First-principles data

LiAlO2 in No. 92, (001)-oriented surface, 6.3 Å thick layer; DFT-PBEsol; ionization energy: 6.39 eV
MgTiO3 in No. 12, (100)-oriented surface, 19.0 Å thick layer; DFT-PBE; ionization energy: 7.57 eV